DFT results

Task: estimate the DFT-PBEsol result for SrIrGe3 [I4mm].
Answer: electronic density of states near the Fermi level (within about 0.2 eV) 0.335 states/eV per atom